With r2SCAN, we obtain for orthorhombic ZrCu$_{6}$Al$_{6}$ in #71 (remark: metallic, and in good metals electrons carry most of the heat) a bulk over shear modulus of 1.57, a longitudinal sound speed of 6.56 km/s, a transverse sound speed of 3.85 km/s, a mean sound speed of 4.27 km/s, a Debye temperature of 530 K and a minimum lattice thermal conductivity of 1.4 W/(m K).

With r2SCAN, we obtain for YSF in C2/m an electron density of states mass of 1.1 m_e, an effective density of conduction states at 300 K of 2.7e+19 per cm³, a distance to the next conduction band of 0.88 eV, a hole mass of 1.2 m_e, a hole density of states mass of 2.1 m_e and an effective density of valence states at 300 K of 7.5e+19 per cm³.